| Formula | System | Method | Result |
|---|---|---|---|
| β-Si3N4(0001) surface with 6.0 NH2 and 6.0 NH groups per nm² | surface N atom (bonded to 3 Si; 2.9 Å below the surface's top heavy atom; one of 12 alike) | r2SCAN+rVV10 | d_N-Si 1.73 Å |
| alpha-quartz silicon dioxide | Mg–N complex (Mg_{Si}–N_{O}), C1 geometry, q = -1 | HSE06 at r2SCAN's lattice | N–Si bond length at the defect 1.756 Å |